DFT results

At the ωB97M-V/C-PCM//B3LYP-D4 level, the Si-N cleavage reaction in silicon nitride wet etching by aqueous OH⁻ (model cluster Si(NH2)2(OH)-NHSiH3) (3 further explicit waters, etchant at 1 mol/L, an alternative to the lowest path found, associative path) (remark: this method missed its lab check; ωB97M-V's Si-N barriers are far below those from measured etch rates) shows a maximum Gibbs energy rise from the reactants or any minimum to a later transition state at 25 °C of 78.8 kJ/mol.